Calculated properties

v2-sregTM run on MgYPt₂Si₂ (magnesium yttrium platinum silicide) (P3̄m1), (112̄0) surface plane, 4.2 Å thin film finished: vacuum work function = 4.19 eV
PBEsol run on Nb4Pd3PtGe4 (Pm) finished: formation enthalpy = -0.58 eV/atom
r2SCAN run on scheelite-type SrMoO4 (I41/a), H substituting for O, 12.5% H finished: computed largest Eg near the Fermi energy = 2.872 eV, computed E_LUMO − E_HOMO = 0.952 eV
TASK run on CaTaN₂ (calcium tantalum nitride) (R3̄m) finished: near-Fermi-level density of states (DOS, window half-width ≈ 0.2 eV) = 0.298 states/eV per atom, Fermi-surface average of vF = 6.282 10⁵ m/s
optB86b-vdW run on Cd₂HgTe₃ (cadmium mercury telluride) (Imm2), (010) surface plane, 20.7 Å thin film finished: computed band gap = 0.52 eV
r2SCAN run on MgCd₂Zn₃S₆ (magnesium cadmium zinc sulfide) (P31m) finished: computed band gap = 2.35 eV
LDA run on Ba₂GeNAs(010) surface (P2₁/m), 4.2 Å thin film (remark: doubtful: it includes the strain energy of another functional's geometry) finished: surface energy σ = 0.59 J/m²
r2SCAN run on Co-Ni compound Co₄Ni₅ (I4/mmm), (100) surface plane, 7.4 Å thin film finished: near-Fermi-level density of states (DOS, window half-width ≈ 0.2 eV) = 0.969 states/eV per atom, spin polarization near the Fermi level = -72.65 %, largest atomic spin magnetic moment = 2.115 μ_B
r²SCAN+SOC run on Ti2Pt3Zn2 (R-3m), (0001) surface, 13.2 Å film finished: surface energy σ = 0.97 J/m²
PET-OMat-S (machine-learned potential) run on EuVO₄ (europium vanadium oxide) (I4₁/a), (001) surface plane, 11.3 Å thin film finished: surface energy σ = 0.47 J/m²
HSE06 run on FeCN₂(112̄0) surface (P6₃/mmc), 4.6 Å thin film (remark: not the ground state) finished: IP = 5.04 eV
PBEsol run on In₇AlAs₃Sb₅ (P3m1), substitutional B on the Al site (BAl), 1 in every 4 substituted finished: substitution energy E_sub = 3.10 eV
PBEsol run on Fe₄Al₃Si (iron aluminum silicide) (P4/mmm), (110) surface plane, 6.0 Å thin film finished: vacuum work function = 4.83 eV
PBEsol run on Cu-Al compound CuAl₅, (110)-oriented film, thickness ≈ 9 Å, indexed as {111} in the underlying cubic cell, Ga substituted for the outermost Al finished: ⟨dNN⟩ = 2.655 Å, thickness between the outermost atoms = 6.873 Å, substituent–host nearest-neighbor distance in the film = 2.661 Å
r²SCAN+D3(BJ) run on Zr2TiNbN4 (P-6m2), neutral Zr-on-Nb antisite, 72-atom cell finished: near-Fermi-level density of states (DOS, window half-width ≈ 0.4 eV) = 0.353 states/eV per atom
PBEsol run on HfTiNb₂Co₂Si₄ (Cm) finished: volume per atom = 14.1 Å^3/atom